First-principles data

- zinc-blende GaAs (F-43m), Ru on Ga's site, in its lowest form at each charge: r²SCAN (remark: the spin is unsure) ΔV_rel (q = -1, EF = EV) -1.3 Å³, V_rel (q = -1, EF = CBM) -19.0 Å³, dE_f/dε_∥ ((001) biaxial strain, tension positive, charge state -1, EF = E_VBM) 7 meV/%, rate of change of the formation energy with uniaxial-stress tensile strain along [110], q = -1, Fermi energy at the valence band edge, lowest value over orientations -18 meV/%, max ∂E_form/∂ε for [110] uniaxial stress, tension positive, maximum taken over orientations, charge state q = -1, εF = VBM 25 meV/%
- wurtzite gallium mononitride, In_Ga-F_N, most stable configuration of each charge state: DD-r2SCAN (remark: not checked against measurements) relaxation volume in charge state 0 10.8 Å³, dE_f/dε for biaxial strain in the (001) plane, tension positive, q = 0 -155 meV/%, lowest slope of formation energy vs. tensile strain among defect orientations, uniaxial stress along [100], charge 0 -89 meV/%, rate of change of the formation energy with uniaxial-stress tensile strain along [100], q = 0, highest value over orientations 12 meV/%